monoclinic Ga$_{2}$Ni$_{4}$Y$_{2}$Sr (C2/m, no. 12) was studied in DFT (r2SCAN), where its number of electrons in occupied 4d states per Y atom equals 2.1, its centroid of the occupied Y 4d PDOS (E$_{F}$ = 0) equals -2.12 eV, its number of electrons in occupied 3d states per Ni atom equals 8.9, its centroid of the occupied Ni 3d PDOS (E$_{F}$ = 0) equals -1.85 eV, its number of electrons in occupied 4s states per Ga atom equals 1.3 and its centroid of the occupied Ga 4s PDOS (E$_{F}$ = 0) equals -6.96 eV.
SrLa2SnO (P4/mmm) was studied in r2SCAN+rVV10, where its imaginary dielectric function ε$_{2}$ (interband only) at 3 eV equals 10 and its imaginary dielectric function ε$_{2}$ (interband only) at 5 eV equals 6.0.
Within DFT (r2SCAN), tetragonal LaCa$_{4}$S$_{5}$ (I4/mmm, no. 139) is found to have an imaginary dielectric function ε$_{2}$ (interband only) at 3 eV of 0.47 and an imaginary dielectric function ε$_{2}$ (interband only) at 5 eV of 4.3.
tetragonal Ga$_{4}$Au$_{3}$RhY$_{2}$ (P$\bar{4}$m2, no. 115) was studied in DFT (r2SCAN), where its imaginary dielectric function ε$_{2}$ (interband only) at 3 eV equals 14 and its imaginary dielectric function ε$_{2}$ (interband only) at 5 eV equals 6.0.